Computed values

crystal; space group; system; theory; remark; d(H–As) at the defect (64-atom host supercell, 1 k-point) [Å]; d(Mg–H) at the defect (64-atom host supercell, 1 k-point) [Å]
zinc-blende GaAs; F-43m; Mg on Ga's site next to interstitial H, charge 0, Cs symmetry; HSE06 at r2SCAN's lattice; the cell may be too small; 1.525; 1.915